First-principles data

Formula; Method; Work of separation [J/m²]; Shortest distance across [Å]; Interface dipole [eV]
monoclinic hafnium trisulfide (001) on tetragonal CdZnTe2(112) [zincblende (110)]; r²SCAN+rVV10; 0.22; 3.68; -0.08